Simulation summary

InGaZnO₄ in the amorphous state, O atom (bonded to 1 In, 1 Ga and 1 Zn; 2.87 Å from the defect) at an O vacancy with one H 3.5 Å away (charge -1; as H on metal; the missing O was bonded to 3 In and 1 Ga; the metals nearest to the vacant site are In at 1.6 Å, In at 1.8 Å, In at 2.2 Å, Zn at 3.5 Å and Ga at 3.6 Å)
functional: DFT (r2SCAN)
remark: not checked against measurements; a learned potential made the glass; metals trap two of the electrons, and in HSE06 such forms are almost never as stable as charge +1; without the cell's charged background, about 0.2 eV higher per unit of positive charge; with the core hole its sign may differ
ΔEB(O 1s, initial state) with respect to the pristine-film O average: -0.13 eV
initial-state O 1s core-level binding energy shift relative to the same atom in the defect-free structure: 0.25 eV